Calculations on the initial uptake of MoCl5 after the inhibitor aniline (100 Pa; a full layer wherever it stays) on bare Mo(110) surface versus a methylated amorphous SiO2 surface used to model SiOCH, with 2.8 Si-CH3 and 1.4 OH per nm² (P_prec = 10 Pa) with transition-state theory on rev-vdW-DF2//r²SCAN+rVV10 (no better than guessing on published processes) (remark: this method missed its lab check on sticking probabilities; first steps on ideal surfaces, not a film's selectivity; one patch of a glass that a learned potential made; the limits are for a further step that takes 1 s or no time; the slab may have a lower form; this approach missed its lab check on selectivity; uptake on SiOCH is rough) yield a lower bound on the base-10 logarithm of the uptake rate on Mo(110) relative to SiOCH at 250 °C of 1.3 and an upper bound for the uptake rate on Mo(110) relative to that on SiOCH, as log10, at 250 °C of 4.2.